Simulation summary

CsKAgSb [Ama2], (110) surface, 12.8 Å film; r2SCAN+D3(BJ); EA: 2.65 eV
LiCl [P42/mnm], (001) surface, 11.8 Å film; r2SCAN+D4; theoretical minimum direct energy gap: 6.536 eV; vs experiment: bulk LiCl (NaCl structure, Fm-3m): band gap = 9.4 eV
MgPb5Te3Se3 [P4/mmm]; GW (G₀W₀@r2SCAN); theoretical energy band gap: 0.59 eV
TlK2PO4 [I-42m]; r2SCAN meta-GGA; theoretical energy band gap: 3.91 eV
ZrNbAlC [P-3m1]; MVS; density of states within about 0.2 eV of the Fermi energy: 0.322 states/eV per atom
Pd3Hf5 (110) surface [P4/mmm], film 9.1 angstroms in thickness; r2SCAN+SOC; density of states within about 0.2 eV of the Fermi energy: 0.750 states/eV per atom
ordered Rb0.5Na2.5As [Immm]; r2SCAN meta-GGA (remark: doubtful: the gap is so narrow that the bands may be inverted); CBM effective mass: 0.09 m0
HgCsFCl2 [P2_1/m], O substituting for F, substituted fraction x = 1/6; r2SCAN+D4; total spin moment m_s of the cell: 1 μB; maximum spin magnetic moment on a single atom: 0.847 μB
CoNbTe2 [P3m1], 2D form, 1 ML; TM; theoretical minimum direct energy gap: 0.406 eV
IrSbAs [P21/c], (001) surface, 14.7 Å film; r2SCAN meta-GGA; E_vac − E_F: 4.71 eV
tetragonal perovskite NbKO3; PBE0-1/3; theoretical largest energy gap near the Fermi level: 4.511 eV; theoretical HOMO-LUMO gap: 4.511 eV
Zr2CoAl8 [P4/mmm], neutral Al vacancy (site 2 of 3), 33-atom cell; r2SCAN meta-GGA; density of states within about 0.4 eV of the Fermi energy: 0.341 states/eV per atom
InSc2N3 (010) surface [Pmmn], film 9.1 angstroms in thickness; r2SCAN meta-GGA; theoretical minimum direct energy gap: 1.786 eV
Ti2NbZn3 [P4/mmm], (110) surface, 6.0 Å film; r2SCAN+D3(BJ); E_vac − E_F: 4.01 eV
ordered GeSe0.25S0.75 [Cm]; r2SCAN+rVV10; mass density: 3.979 g cm⁻³; average nearest-neighbor distance: 2.430 Å; mean interatomic distance between sulfur and its 3 nearest neighbouring atoms: 2.420 Å; mean interatomic distance between selenium and its 3 nearest neighbouring atoms: 2.529 Å
WMoS2Te2 [P2/m], sheet, 2 layers; optB88-vdW; theoretical minimum direct energy gap: 1.321 eV
Ba2SrTaO6 [C2/m], (010) surface, 6.0 Å film; r2SCAN meta-GGA; γ_surf: 0.88 J m⁻²
KCrS2 [R3m], neutral S vacancy (site 2 of 2), 28-atom cell; r2SCAN+rVV10; theoretical largest energy gap near the Fermi level: 0.800 eV; theoretical HOMO-LUMO gap: 0.000 eV
Al5NiRh2Ru2 (110) surface [P4mm], film 4.2 angstroms in thickness; r2SCAN meta-GGA; E_vac − E_F: 4.79 eV
Ca2IrNi4Sb3 [C222], As substituting for Sb (4-fold site), 1 in 9; GGA-PBEsol; density of states within about 0.4 eV of the Fermi energy: 0.829 states/eV per atom
In2S2Se [I4_1md], P substituting for S, substituted fraction x = 1/16; HSE06 hybrid DFT; theoretical largest energy gap near the Fermi level: 1.613 eV; theoretical HOMO-LUMO gap: 1.613 eV; total spin moment m_s of the cell: 1 μB; maximum spin magnetic moment on a single atom: 0.476 μB
trirutile Ta2NiO6, Mg substituting for Ni, substituted fraction x = 1/4; HSE06 hybrid DFT (remark: doubtful: it includes the strain energy of another functional's geometry); substitutional energy: -2.91 eV
wurtzite-stannite CdCu2SiSe4, Nb substituting for Cd, substituted fraction x = 1/4; PET-OMat-S (machine-learned potential); substitutional energy: 1.90 eV
BeP2 [C2/c], vanadium substituting for P (site 1 of 5), substituted fraction x = 1/16; HSE06 hybrid DFT; substitutional energy: 2.63 eV
NbCs2SeCl5 [I4mm], Te substituting for Se, substituted fraction x = 1/4; HSE06 hybrid DFT; theoretical largest energy gap near the Fermi level: 2.260 eV; theoretical HOMO-LUMO gap: 2.260 eV
ULi2N2 [P-3m1]; PBEsol+D4; ΔH_f: -0.97 eV per atom
CuZrSiP [P4/nmm], neutral Zr-site vacancy, 32-atom simulation cell; r2SCAN+rVV10; density of states within about 0.4 eV of the Fermi energy: 0.263 states/eV per atom
VCrMnSi [F-43m]; GGA-PBEsol; density of states within about 0.4 eV of the Fermi energy: 0.802 states/eV per atom; spin polarization P close to the Fermi level: -39.04 %; maximum spin magnetic moment on a single atom: 1.125 μB
CuNi2Ru2 (110) surface [I4/mmm], film 7.4 angstroms in thickness; HSE06 hybrid DFT (remark: doubtful: it includes the strain energy of another functional's geometry); γ_surf: 2.51 J m⁻²
γ-CuBe (110) surface, film 9.4 angstroms in thickness; r2SCAN+D4; theoretical energy band gap: 0.00 eV
Zn5Se3Te2 [R3m]; Stillinger-Weber (force field) (remark: without LO-TO splitting); highest phonon wavenumber at q = 0 (without LO–TO splitting): 323 cm-1
Re4USc [P6_3mc]; GGA-PBEsol (remark: doubtful: the cell and its end members may not have kept one structure); E_mix (ref. URe2 and ScRe2, both P63/mmc): 93.28 meV atom⁻¹